Calculated properties

According to r2SCAN meta-GGA, Ti2Hg2O (space group P-3m1) has a formation energy of -1.09 eV/atom. According to PET-MAD, on a structure that it relaxed and DFT didn't, the (10-10) surface of breithauptite (NiSb) (space group P63/mmc) has an adsorption energy of H by a learned potential, which relaxed the structure of -0.35 eV, an adsorption energy of CH3 by a learned potential, which relaxed the structure of 0.50 eV and an adsorption energy of H less that of CH3 by a learned potential, which relaxed the structure of -0.85 eV.